Simulation summary

| crystal | symmetry | method | total energy with respect to the Pm structure [meV per atom] |
|---|---|---|---|
| SiSn | F-43m | GFN1-xTB (tight binding) | 177.8 |